According to r²SCAN+rVV10 with HSE06 band edges, a cubic ZrCoBi (110)/monoclinic Cu2SnS3 (010) junction has a valence-band offset (ZrCoBi minus Cu2SnS3) of -0.0498 eV and a conduction-band offset (ZrCoBi minus Cu2SnS3) of 0.643 eV.
At the r²SCAN+rVV10 with HSE06 band edges level, a cubic LaN (100)/rhombohedral Al2O3 (11-23) junction shows a valence-band offset (LaN minus Al2O3) of 3.69 eV and a conduction-band offset (LaN minus Al2O3) of -3.87 eV.